ilmenite-type NaNbO3 in R-3, (0001) surface | DFT (r2SCAN) | VBM depth below vacuum: 5.6 eV
CuHg2InS4 in Pmn21 | DFT (r2SCAN) | V/N: 24 Å³/atom
Ce2PSe in I4_1/amd, #141 | DFT (r2SCAN) | V/N: 27 Å³/atom
La2Ni2O5 in C2/c, #15 | r2SCAN+U | r2SCAN+U BTE phonon MFP at 50% thermal conductivity accumulation at 300 K: 20.0 nm | r2SCAN+U BTE 4ph share of heat-carrying phonon scattering at T = 300 K: 9.6 % | fraction of bulk lattice thermal conductivity retained at a grain size of 50 nm (300 K, r2SCAN+U): 70.4 %
InGa2Sb3 in Cc | strained cells' stresses (r2SCAN+rVV10) | longitudinal modulus M passed to AMSET: 92 GPa
Sc2GeTe4 in C2/m, #12 | vdW-DF3-opt2 | enthalpy of formation: -0.9 eV atom⁻¹
(310) Cu3Ga3Te4Se2 surface in C2, #5 | r2SCAN+rVV10 | specific surface energy: 0.6 J/m2
Na2Zn2O3 in P2_1/c, #14 | TASK | calculated offset of the lowest direct gap above the band gap from the TASK meta-GGA: 0.00 eV
BeCdGe2P4 in I-4, #82 | DFT (r2SCAN) | bulk elastic modulus: 82 GPa
Tl2Ti2O5 in C2/m | r2SCAN+rVV10 | enthalpy of formation: -2.5 eV atom⁻¹
RuPt7 in Fm-3m, #225 | DFT (r2SCAN) | enthalpy of formation: 0.0 eV atom⁻¹
ScHf4N5 in I4/m, #87 | DFT (r2SCAN) | calculated density: 11.95 g cm⁻³ | energy relative to competing phases: 10 meV/atom | cohesive energy: 7.33 eV atom⁻¹ | total density of states (TDOS) at EF: 0.27 per eV per atom
Bi2SeS2 in Pnma, #62 | r2SCAN+rVV10 | rigidity modulus: 12 GPa | Young's modulus of elasticity: 33 GPa
GaAlAsP in R3m, #160 | DFT (r2SCAN) | κ_lat along the a axis at 300 K from the phonon Boltzmann equation in r2SCAN: 51.76 W m⁻¹ K⁻¹ | component of the lattice thermal conductivity tensor along b at 300 K (DFT-r2SCAN, BTE): 51.76 W m⁻¹ K⁻¹ | κL,c(300 K) from DFT (r2SCAN) + phonon BTE: 45.46 W m⁻¹ K⁻¹ | cutoff MFP giving half of the total lattice thermal conductivity at 300 K by the BTE with the r2SCAN meta-GGA: 283.8 nm | average LTC at 300 K excluding isotope scattering, from r2SCAN Boltzmann transport calculations: 51.03 W m⁻¹ K⁻¹ | proportion of the scattering of heat-conducting phonons due to four-phonon processes at 300 K with the r²SCAN meta-GGA: 7.96 %
AuGaTeS in Cc, #9 | r2SCAN+rVV10 | calculated electronic band gap: 1.6 eV
(101) chalcopyrite-type BeSiP2 surface | DFT (r2SCAN) | specific surface energy: 1.3 J/m2
Y2TeSe2 in Immm, #71 | G0W0 with spin-orbit coupling | calculated electronic band gap: 2.5 eV
Sr14Nb6O29 in P1, #1 | r2SCAN+rVV10 | enthalpy of formation: -3.2 eV atom⁻¹
(101) RbSr2BiO5 surface in Immm, #71 | DFT (r2SCAN) | specific surface energy: 0.7 J/m2
Ti5Ga3O in P6_3/mcm, #193 | DFT (r2SCAN) | V/N: 14 Å³/atom
Mg2InPN4 in Pmn2_1, #31 | DFT (r2SCAN) | largest principal value of the r2SCAN BTE lattice thermal conductivity tensor at 300 K: 33.31 W m⁻¹ K⁻¹
(31-1) TlAgHgSe3 surface in Cm, #8 | r2SCAN+rVV10 | specific surface energy: 0.4 J/m2
rynersonite (CaTa2O6) | an optimally tuned hybrid (PBE-based, with a spin-orbit correction) | calculated energy difference ΔEg between the smallest direct and fundamental band gaps using the optimally tuned (OT) hybrid: 0.00 eV
La3GaO in Pm-3m | r2SCAN+rVV10, from the optical spectrum | free-carrier plasma energy: 4.02 eV